Within ωB97M-V/SMD//B3LYP-D4 with no outer waters, aqueous [Zr(CO3)(OH)2(H2O)3] (pentagonal bipyramidal, singlet, ligand bound by 2 O; ligand, in any protonation state: carbonate) is found to have a HOMO energy of -10.212 eV, a LUMO energy (may be a diffuse state) of 0.548 eV, a continuum solvation energy of -276.6 kJ/mol and a dipole moment of 21.64 D. Within ωB97M-V/SMD//B3LYP-D4 with no outer waters, aqueous [Ge(HPO4)(OH)4]²⁻ (trigonal bipyramidal, singlet, ligand bound by 1 phosphoryl O, protonated at phosphoryl O; ligand, in any protonation state: phosphate) is found to have a HOMO energy of -9.662 eV, a LUMO energy (may be a diffuse state) of 0.757 eV, a continuum solvation energy of -857.7 kJ/mol and a dipole moment (about the center of mass) of 14.25 D.